r²SCAN+rVV10 run on Tl2Bi2USe6 (C2/m, monoclinic) finished: electron DOS effective mass = 5.5 m_e, electron effective density of states (Nc) at 300 K = 3.2e+20 cm^-3, energy distance to the next-lowest conduction band with the same spin orientation = 0.00 eV, hole effective mass mh* = 5.5 m_e, m*_DOS,h = 5.1 m_e, 300 K effective density of valence-band states NV = 2.9e+20 cm^-3
r²SCAN+U run on MgMn3CrO8 (C2/m, monoclinic) finished: electron DOS effective mass = 0.64 m_e, electron effective density of states (Nc) at 300 K = 1.3e+19 cm^-3, energy distance to the next-lowest conduction band with the same spin orientation = 0.38 eV, separation between the spin-up and spin-down conduction band minima = 0.68 eV, hole effective mass mh* = 2.1 m_e, m*_DOS,h = 1.8 m_e
DFT-r2SCAN run on Ba2SnS3F2 (Pnma, orthorhombic) finished: electron DOS effective mass = 1.2 m_e, electron effective density of states (Nc) at 300 K = 3.3e+19 cm^-3, gap to the next-higher conduction band = 0.00 eV, hole effective mass mh* = 1.9 m_e, m*_DOS,h = 3.6 m_e, 300 K effective density of valence-band states NV = 1.7e+20 cm^-3
r²SCAN+rVV10 run on Sr2AgN (R-3m, rhombohedral) finished: electron DOS effective mass = 0.20 m_e, electron effective density of states (Nc) at 300 K = 2.3e+18 cm^-3, gap to the next-higher conduction band = 4.07 eV, hole effective mass mh* = 0.68 m_e, m*_DOS,h = 3.2 m_e, 300 K effective density of valence-band states NV = 1.4e+20 cm^-3
r²SCAN+rVV10 run on NpO2(IO3)2 (P2_1/c, monoclinic) finished: electron DOS effective mass = 11 m_e, electron effective density of states (Nc) at 300 K = 9.1e+20 cm^-3, energy distance to the next-lowest conduction band with the same spin orientation = 0.00 eV, separation between the spin-up and spin-down conduction band minima = 0.52 eV, m*_DOS,h = 30 m_e, 300 K effective density of valence-band states NV = 4.2e+21 cm^-3
DFT-r2SCAN run on Li3Ag(NO3)4 (R32, rhombohedral) finished: electron DOS effective mass = 3.3 m_e, electron effective density of states (Nc) at 300 K = 1.5e+20 cm^-3, gap to the next-higher conduction band = 0.63 eV, hole effective mass mh* = 11 m_e, m*_DOS,h = 13 m_e, 300 K effective density of valence-band states NV = 1.1e+21 cm^-3
DFT-r2SCAN run on bismuth scandate (P2_1/c, monoclinic) finished: electron DOS effective mass = 1.0 m_e, electron effective density of states (Nc) at 300 K = 2.6e+19 cm^-3, gap to the next-higher conduction band = 0.05 eV, hole effective mass mh* = 4.7 m_e, m*_DOS,h = 9.6 m_e, 300 K effective density of valence-band states NV = 7.5e+20 cm^-3
DFT-r2SCAN run on CeSc2WO8 (Cmmm, orthorhombic) finished: electron DOS effective mass = 32 m_e, electron effective density of states (Nc) at 300 K = 4.4e+21 cm^-3, gap to the next-higher conduction band = 0.00 eV, hole effective mass mh* = 1.2 m_e, m*_DOS,h = 2.4 m_e, 300 K effective density of valence-band states NV = 9.5e+19 cm^-3